3R-stacked bilayer WS₂ (AbA BcB), under a vertical pressure of 0.5 GPa, sites lettered from the bottom, anions in capitals / r²SCAN+rVV10 (remark: not checked against measurements) / bottom-to-top interlayer electron transfer Δn 1.93 ×10¹² cm⁻²
3R-stacked bilayer MoS₂ (AbA BcB), at +2% biaxial strain, sites lettered from the bottom, anions in capitals / r²SCAN+rVV10 (remark: not checked against measurements) / bottom-to-top interlayer electron transfer Δn 1.93 ×10¹² cm⁻²